AgLi5Se3 in C2/c was studied in DFT (r2SCAN), where its distance to the next valence band equals 0.01 eV.